Simulation summary

Formula	Case	Method	Remark	Reaction energy per added molecule (from 0 to 0.8 per nm²) [eV]
a-HfO$_{2}$ slab with 6.7 surface OH per nm²	inhibitor layer of (dimethylamino)dimethyl(3,3,3-trifluoropropyl)silane (bound by SiMe2(C2H4CF3)(NMe2) + H* → SiC5H10F3* + C2H7N), lateral cell area: 1.19 nm²	ωB97M-V//r2SCAN+rVV10	r2SCAN+rVV10 missed its lab check on layers' densities and losses; one patch of a glass that a learned potential made	-1.44